DFT results

Calculations on tetragonal YNi2P2 (space group No. 139) with r2SCAN yield an imaginary part of the interband dielectric function at 0.5 eV of 15, an imaginary part of the interband dielectric function at 0.75 eV of 27, an imaginary part of the interband dielectric function at 1 eV of 33, an imaginary part of the interband dielectric function at 1.25 eV of 30, an imaginary part of the interband dielectric function at 1.5 eV of 18 and an imaginary part of the interband dielectric function at 2 eV of 13.